First-principles data

We ran HSE06 on Y at a substitutional site in Si (charge 0, spin 1/2, about C1 symmetry, nucleus: Si with 4 Si at 2.35 to 2.36 Å, 5.32 Å from the atom with the most spin) (remark: sensitive to the k-mesh; the isotropic part lacks core polarization) and found that its eigenvalue of A(²⁹Si) closest to zero is -26.0 MHz, its ²⁹Si principal hyperfine coupling constant (intermediate in magnitude) is -26.3 MHz and its largest-magnitude principal value of the ²⁹Si hyperfine tensor is -37.4 MHz.